formula; space group; system; functional; J_d (clean limit) [MA/cm²]
BiNb9; P4/mmm, #123; spin-orbit: if heavy; derived from Eliashberg theory (on r2SCAN's linear response, with PBEsol's spin-orbit correction); 87